* ThPt2Si2 [P4/nmm], -1% biaxial strain in the (001) plane: PBEsol min. optical phonon freq. at Γ (imag. as negative) 75.37 cm-1
* Ge2SiN4 [P21/m, #11], +1% (001) biaxial strain: LDA longest N–neighbour distance in the first coordination sphere 1.851 Å, (001) out-of-plane strain -0.786 %
* Sn2Ge2SeTe3, two-dimensional (2D) nanosheet, biaxial strain ε∥ = +0.8%: LDA (remark: doubtful) electron affinity 3.93 eV
* TiMoN2 [C2, #5]: PET-OMat-S (machine-learned potential) (remark: without LO-TO splitting) highest-frequency Γ mode without LO–TO splitting 603 cm-1
* SnAg2BaS4 [I222, #23], +4.5% [100]/[010] shear strain: revPBE effective mass of electrons 0.35 m0
* ZnCdMgSe3 [P3m1, #156]: PET-OMAD-S (machine-learned potential) cell volume per atom 25.5 Å³ per atom
* Ge2MoCrTe6, sheet: HSE06 largest local spin magnetic moment μ_spin 3.495 Bohr magnetons
* Hf2SiGe [Pmmm, #47]: LAK calculated energy gap 0.00 eV
* Mg3MnO4 [C2/m]: HSE06 largest local spin magnetic moment μ_spin 4.211 Bohr magnetons
* MoSnS2Se2 [P-6m2, #187]: rev-vdW-DF2 (remark: without LO-TO splitting) highest-frequency Γ mode without LO–TO splitting 354 cm-1
* SbNb2AsO10 [Pm, #6], +3.6% biaxial strain in (001), no Poisson relaxation: PBE (remark: doubtful) electronic density of states near the Fermi level (within about 0.4 eV) 0.147 states/eV per atom
* S [Pm-3m, #221]: HSE06+D3(BJ) calculated energy gap 0.00 eV; vs experimental value: S (Fddd): band gap = 2.6 eV (300 K)